Na2CdIrCl8 (P2/m) by r²SCAN+rVV10 → largest local spin moment inside an integration sphere 0.48 Bohr magnetons
SnSc2CoO6 (R3) by r²SCAN+U → largest local spin moment inside an integration sphere 2.60 Bohr magnetons
AmFr2Te3O12 (R-3m) by r2SCAN meta-GGA → largest local spin moment inside an integration sphere 4.57 Bohr magnetons
VMn2F6 (P42/mnm) by r²SCAN+U → largest local spin moment inside an integration sphere 4.26 Bohr magnetons, avg. spin splitting (VBM − 1 eV to VBM) 0.009 eV, splitting between spin-up and spin-down bands averaged over the bottom 1 eV of empty states 0.008 eV, energy change from the most favourable altermagnetic order to the most favourable competing order 2.1 meV per magnetic atom